DFT results

r2SCAN+SOC predicts that a substitutional Pt impurity at the Cu site (next to 2 Cu and 4 Zn) in Ba2Cu4Zn5 (space group C2/m, No. 12) (x_Pt = 25%) has a D(E) averaged from about 0.4 eV below to about 0.4 eV above EF of 0.411 states/eV per atom. HSE06 hybrid DFT gives a neutral N interstitial defect in ZrTi3V2Si6 (space group Pm, No. 6) (24-atom supercell, elemental reference states) (remark: doubtful: it includes the strain energy of another functional's geometry) an E_f of -0.70 eV. EAM (force field) gives Pd2Au2Ag3 (110) (space group C2/m, No. 12) (slab thickness = 3.7 Å) a surface formation energy of 1.53 J/m2. DFT (PBEsol) predicts that the (11-20) surface of Cd2HgO3 (space group R-3m) (6.8 Å film) has a VBM depth below vacuum of 5.20 eV. HSE06 hybrid DFT gives a two-dimensional crystal of ZrTi2Sn2Se10 an EA of 5.20 eV. HSE06 hybrid DFT gives CeNi2As2 (100) (space group P4/nmm, No. 129) (slab thickness = 8.3 Å) an electron work function of 4.13 eV. HSE06 hybrid DFT gives Cs2Li2ZrSe4 (space group C222, No. 21) a length of lattice vector a of 6.400 Å, a b-axis length of 14.40 Å and a c-axis lattice parameter of 6.379 Å. r2SCAN+D3(BJ)-ATM predicts that a substitutional Al impurity at the Mo site in A15 trimolybdenum silicide (substituted fraction x = 1/24) has a D(E) averaged from about 0.4 eV below to about 0.4 eV above EF of 0.460 states/eV per atom. DFT (PBEsol) gives RuNi2Cu (110) (space group P4/mmm, No. 123) (slab thickness = 5.4 Å) a surface formation energy of 2.68 J/m2. TM gives a substitutional Pt impurity at the Pd site in PdAuIn2 (space group P4/mmm, No. 123) (substituted fraction x = 1/8) a D(E) averaged from about 0.4 eV below to about 0.4 eV above EF of 0.275 states/eV per atom. HSE06 hybrid DFT predicts that a substitutional Sn impurity at the Bi site in SrBi2Al2O7 (space group R32, No. 155) (substituted fraction x = 1/8) has a substitution energy E_sub of 0.32 eV. HSE06 hybrid DFT gives Sr4CrFeO6 (space group C2/m, No. 12) (remark: not the ground state; doubtful: the run may have ended in a false, metastable or unconverged electronic or spin state) a theoretical band gap of 2.19 eV. DFT (PBEsol) predicts that In3P2As (space group Cc, No. 9) has a modulus of rigidity (Hill average) of 30.42 GPa, a Young's modulus (Voigt–Reuss–Hill average) of 78.71 GPa, a polycrystalline Poisson's ratio ν (Hill average) of 0.294, a Vickers hardness (empirical model) of 4.593 GPa and a longitudinal acoustic velocity (polycrystalline average) of 4.529 km s⁻¹. r2SCAN meta-GGA gives Sc3Ag3Te4Se2 (space group C2/m, No. 12) a heat of formation of -1.05 eV/atom. DFT-LDA gives a neutral H interstitial defect in Mg6Y2Zr (space group P6/mmm, No. 191) (27-atom supercell) a D(E) averaged from about 0.4 eV below to about 0.4 eV above EF of 0.745 states/eV per atom. HSE06 hybrid DFT gives MoIr2Al (space group P4/mmm, No. 123) a D(E) averaged from about 0.2 eV below to about 0.2 eV above EF of 0.193 states/eV per atom and an average Fermi velocity of 10.06 10⁵ m/s.